First-principles data

At the GGA-PBEsol level, rock salt MgS (under biaxial strain of -1% in the (001) plane) shows an average electron effective mass of 0.34 mₑ.
According to vdW-DF-cx, GaAl2N2P [No. 4] (cell parameters taken from GaAl2N2As) has an average electron effective mass of 0.21 mₑ.